## polar o-phase (Pca21) Hf₀.₅Zr₀.₅O₂ (101) film with 8 layers of metal ions and vacuum on both sides, c-axis polarization, alternating hafnium and zirconium planes, uptake of 3 H₂O per face, negative face gaining 1 H⁺ from the positive face, both per 37 Å² cell
r²SCAN on r²SCAN+rVV10 geometries results
remark: not checked against measurements; some molecules are loosely bound and turn easily; sensitive to the arrangement of H
vacuum level at the polarization's positive face minus that at its negative face: -0.42 eV

## a free-standing (101) film of 8 cation layers cut from polar orthorhombic (Pca21) HfO2, polar axis c, with 1 HF taken up on each face per 36 Å² cell
PBEsol on r²SCAN+rVV10 geometries results
remark: not checked against measurements; sensitive to the arrangement of H
vacuum level at the polarization's positive face minus that at its negative face: -2.39 eV

## freestanding AlN thin film with (0001) orientation and 7 cation layers derived from the wurtzite structure (P63mc), no adsorbates
r²SCAN+rVV10 results
remark: not checked against measurements; unsure, as the film's gap is nearly or fully closed in r2SCAN+rVV10; it may have no barrier to the lower form; only metastable
vacuum level at the polarization's positive face minus that at its negative face: -2.30 eV

## polar o-phase (Pca21) ZrO₂ (111) film with 5 layers of metal ions and vacuum on both sides, polar axis ∥ c, 1 (3 O → 2 N)/46 Å² per face
r²SCAN on r²SCAN+rVV10 geometries results
remark: not checked against measurements; it may have no barrier to the lower form; only metastable
vacuum level at the polarization's positive face minus that at its negative face: 0.17 eV

## a free-standing (0001) film of 3 cation layers cut from wurtzite (P63mc) GaN, 2×2 cell, with 3 × (OH⁻ added on the positive face and H⁺ added on the negative face) per 35 Å² cell
r²SCAN+rVV10 results
remark: not checked against measurements; sensitive to the arrangement of H
vacuum level at the polarization's positive face minus that at its negative face: 2.42 eV